{"formula": "HCOO adsorbed on Ru(0001) precovered with 1.3 hfac per nm²", "case": "1.59 nm² cell, hfac: hexafluoroacetylacetonate", "xc": "optB88-vdW//rev-vdW-DF2", "remark": "the same calculation in rev-vdW-DF2 missed its lab check on clean surfaces; the clean surface's cell may differ in width", "change in adsorption energy from the clean surface (positive if weaker) [eV]": -0.15}
{"formula": "N(ads) on Mo(110) precovered with C5H5 at 2.3 groups/nm²", "case": "supercell area of 1.75 nm²", "xc": "rev-vdW-DF2", "remark": "this method missed its lab check on clean surfaces; the clean surface's cell may differ in width", "change in adsorption energy from the clean surface (positive if weaker) [eV]": -0.14}